Computed values

| Compound | Space group | System | Method | Result |
|---|---|---|---|---|
| AuCsBr2I | I4/mmm, #139 | - | PBEsol+D3(BJ) | ΔH$_f$ -1.09 eV atom⁻¹ |
| Nb3VO10 | Pm | - | r2SCAN+D3(BJ) | theoretical lowest direct band-gap energy E$_{dir}$ 2.248 eV |
| Mg$_2$Sc$_2$MnS$_6$ | #12 | - | HSE | magnetization M 0.45 Bohr magnetons per atom |
| YScInN$_3$ | #44 | uniaxial [001] strain of -0.75% | GGA-PBEsol | directionally averaged hole effective mass (harmonic mean) 0.579 mₑ; energy difference ΔE with respect to the unstrained lattice 0.704 meV per atom; axial stress under uniaxial loading (tensile positive) -2.211 GPa |
| KSn2As2 | R-3m | - | revTPSS | near-Fermi-level density of states (DOS, window half-width ≈ 0.2 eV) 0.348 states/eV per atom |
| K$_2$SrPbSi$_2$O$_7$ | #143 | - | MN12-SX | theoretical band-gap energy 4.37 eV |
| CsRbMnCl$_4$Br$_2$ | #119 | at the lattice parameters of CsKMnCl$_4$Br$_2$ | HSE | magnetization M 0.33 Bohr magnetons per atom |
| Ba4Mg3Zn | P4/mmm | +1.2% biaxial strain in the (001) plane | GGA-PBEsol | V/N 37.5 Å3/atom |